Computed values

DFT-r2SCAN run on Ti4ZnN3 [#194], Bi_Ti (6-fold site), doped with 3.12% bismuth finished: lattice parameter a = 3.019 Å, cell length c = 23.25 Å, ⟨dNN⟩ (dopant site, 6-fold coordination) = 2.323 Å, change in cell volume per atom = 2.274 %
DFT-PBEsol run on Bi3Te4, two-dimensional crystal finished: work function φ = 4.4 eV
PET-OMat-S (machine-learned potential) run on PdAu3In3Sn3 [#156] finished: Hill shear modulus = 17.12 GPa, Young's modulus (Voigt–Reuss–Hill average) = 47.19 GPa, elastic constant C11 = 78.88 GPa, elastic constant C12 = 55.67 GPa, elastic constant C13 = 50.60 GPa, elastic constant C33 = 112.3 GPa
DFT-HSE06 run on Mn2FeCo [#119], (100) surface plane, film thickness 3.5 Å finished: magnetic moment per atom = 3.3 μ_B/atom